Calculated properties

r²SCAN+rVV10 run on O4Ra2Zr [I4/mmm] finished: calculated minimum direct band gap = 3.759 eV
hybrid DFT (HSE06) run on HgSe4SiTl2 [I-42m] finished: calculated minimum direct band gap = 1.467 eV
r²SCAN+rVV10 run on S4SnZr [Pmn21] finished: calculated minimum direct band gap = 0.889 eV
hybrid DFT (HSE06) run on CdMgS2(100) slab [Pna21], film thickness 7.1 Å finished: calculated minimum direct band gap = 3.446 eV
DFT (r2SCAN) run on CdK2S4Sn(100) slab [C2], film thickness 17.7 Å finished: calculated minimum direct band gap = 2.273 eV
DFT (r2SCAN) run on MgHg2SSe2 [Cmc21], (010) surface, 7.3 Å film finished: calculated minimum direct band gap = 1.568 eV
hybrid DFT (HSE06) run on FGeSr, (11-20)-oriented film, ≈8-Å-thick layer with the outermost Ge substituted by Pb, indices in the ordered crystal's lattice basis (remark: doubtful) finished: calculated minimum direct band gap = 0.578 eV
hybrid DFT (HSE06) run on elemental silicon(110) slab [Ia-3], H-capped slab of thickness 7.0 Å finished: calculated minimum direct band gap = 1.683 eV; vs observed: bulk Si (BC8, Ia-3): band gap = 0.03 eV (direct)
evGW0@PBEsol run on S6Sn2Zr [P-31m] finished: calculated minimum direct band gap = 1.940 eV
HISS run on In2S2SeSi [P-1], freestanding sheet, 1 ML finished: calculated minimum direct band gap = 2.945 eV
optPBE-vdW run on F2O3Sr4(010) slab [C2/m], film thickness 7.2 Å finished: calculated minimum direct band gap = 1.575 eV
DFT (r2SCAN) run on Cl3K2Rb(010) slab [Immm], film thickness 9.5 Å finished: calculated minimum direct band gap = 5.625 eV